First-principles data

We ran PBEsol on ScV3Ir12 (#229) and found that its calculated band gap is 0.00 eV.
When the (001) facet of BaTeSe2 (#15) (10.8 Å film) is calculated with PBEsol, the surface energy is 0.28 J/m2.
When the (100) facet of YCo2Ge2 (#139) (7.8 Å film) is calculated with r2SCAN, the density of states within about 0.2 eV of the Fermi level is 0.814 states/eV per atom.
When a substitutional vanadium impurity at the W site in TaWGeSi3 (#99) (1 in 4) is calculated with r2SCAN, the density of states within about 0.4 eV of the Fermi level is 0.249 states/eV per atom.